FeRh2In (P4/mmm), at 12 GPa by DFT-LDA -> net moment 1.02 μB/atom
AlIn2ScN4 (R3m) by MACE-MPA-0 (machine-learned potential) -> volume 11.5 Å³/atom
γ-titanium monoaluminide (P4/mmm), -1% uniaxial strain along [001] by BEEF-vdW -> lowest optical phonon at the zone centre (negative if imaginary) 269.9 cm⁻¹
AlGa2InSb4 (I-4), +3% uniaxial strain along [110] by r²SCAN -> lattice constant a 6.345 Å, lattice constant c 12.30 Å, density 5.157 g/cm³, mean distance to the nearest neighbour 2.686 Å, shortest distance from In to its first shell of neighbours 2.819 Å, longest distance from In to its first shell of neighbours 2.843 Å
AlIn2YN4 (Pm) by SevenNet-l3i5 (machine-learned potential) -> lowest optical phonon at the zone centre (negative if imaginary) 90.85 cm⁻¹
In2ZnZr (P4/mmm) by r²SCAN -> density of states within about 0.4 eV of the Fermi level 0.265 states/eV per atom, highest zone-centre vibration of the computed cell 231.4 cm⁻¹
BiAgOTe (P4/nmm), +0.75% shear strain between [001] and [110] by SevenNet-l3i5 (machine-learned potential) (remark: doubtful: the differences between the cells may be largely numerical noise or rounding; without LO-TO splitting) -> top optical phonon 354 cm-1
SnSr4Se5 (R-3m) by DFT-LDA -> mean electron mass 0.28 m_e
Ga2Pt3Sr (P6/mmm) by TM -> energy of formation -0.84 eV/atom
Pt2Ti2GeSi (R3m), -2% biaxial strain in the (0001) plane by GGA-PBEsol -> volume 16.5 Å³/atom
Ga2Au2La (I4/mmm) by HSE -> density of states within about 0.2 eV of the Fermi level 0.438 states/eV per atom
VNbN2 (Pmc21) by r2SCAN+D3(BJ)+SOC -> volume 9.6 Å³/atom
PdPt3 (I4/mmm), +3% biaxial strain in the (001) plane, other dimensions held by rMS-RPBEl -> density of states within about 0.2 eV of the Fermi level 1.845 states/eV per atom, mean Fermi velocity 2.932 10⁵ m/s, energy relative to the unstrained cell 41.87 meV/atom, mean in-plane stress, positive in tension 13.73 GPa
Nb2S (P4/nmm), +3% uniaxial strain along [110] by rVV10 -> lowest optical phonon at the zone centre (negative if imaginary) 57.00 cm⁻¹
SrGeF (R-3m) by SOGGA11 (remark: doubtful: it relaxed to a cell whose proportions differ from the given one's by over 8%) -> elastic Debye temperature 275.3 K
Al3ZnSc3Ge2 (P-62m) by AM05 -> density of states within about 0.2 eV of the Fermi level 0.504 states/eV per atom
Pt3TeS2Se3 (Cm), -2% uniaxial strain along [010] by r2SCAN+D3(BJ) -> energy relative to the unstrained cell 3.216 meV/atom, uniaxial stress, positive in tension -2.452 GPa
Ca2Sr6N4Se (R3m) by GGA-PBEsol (remark: without LO-TO splitting) -> top optical phonon 435 cm-1
B2NAs (P-4m2), at 2.5 GPa by HSE -> calculated band gap 0.89 eV
NaRb3I4 (Cmmm) by SCAN (remark: doubtful: it includes the strain energy of another functional's geometry) -> energy of formation -1.74 eV/atom
Al4InAs4Sb (Imm2) by PET-MAD-S 1.6+D3(BJ) (machine-learned potential) -> bulk modulus 63 GPa
Ir7Ag (P4/mmm), -1% biaxial strain in the (110) plane by PET-OMat-S (machine-learned potential) (remark: without LO-TO splitting) -> top optical phonon 203 cm-1
Al2RuHf (F-43m) by MN12-SX -> calculated smallest direct gap 0.506 eV
LuKCs2Cl6 (Fm-3m) by r²SCAN -> lowest optical phonon at the zone centre (negative if imaginary) -35.20 cm⁻¹, mean electronic relative permittivity 2.515, long-wavelength refractive index (mean over directions) 1.586, birefringence (extraordinary less ordinary index) 0.000
Y2PTe (C2/m) by GGA-PBEsol -> volume 24.9 Å³/atom
GaPd2Al (Cmcm), on the lattice of MgPd2Ga by HSE -> calculated band gap 0.00 eV
Hf4AsSnN2 (P-6m2) by HISS -> density of states within about 0.2 eV of the Fermi level 0.228 states/eV per atom
Ti4Hf2C3N (C2) by r2SCAN+SOC -> density of states within about 0.4 eV of the Fermi level 0.446 states/eV per atom, energy of mixing from HfTi2N2 and HfTi2C2 in the Immm structure -18.54 meV/atom
CaSrO2 (R-3m), -4.5% biaxial strain in the (11-20) plane by PET-OMat-S (machine-learned potential) -> energy relative to the unstrained cell 42.88 meV/atom, mean in-plane stress, positive in tension -10.14 GPa
iron monosilicide (Pm-3m) by HSE -> volume 9.9 Å³/atom
Ni2ScP2 (P-3m1) by HSE (remark: doubtful: the average over energy may be far from the value at the Fermi level itself, and can even change the other way) -> density of states within about 0.2 eV of the Fermi level 0.459 states/eV per atom
InSeO3F (P21/m) by SevenNet-l3i5 (machine-learned potential) (remark: without LO-TO splitting) -> top optical phonon 812 cm-1